L12 FePd3 (space group Pm-3m), at 5 GPa / SevenNet-l3i5 (machine-learned potential) / volume per atom 14.4 Å³ per atom